Simulation summary

formula & space group & functional & formation energy [eV per atom] \\
\hline
KPd$_6$B$_2$ & P-31m, trigonal & r²SCAN & -0.08 \\
CsLiH$_2$ & P4/mmm, tetragonal & r²SCAN & -0.19 \\
Rb3TaO4 & I-42m & r2SCAN+rVV10 & -2.40 \\
SrMg$_8$Pt & P4/m, tetragonal & r²SCAN & -0.14 \\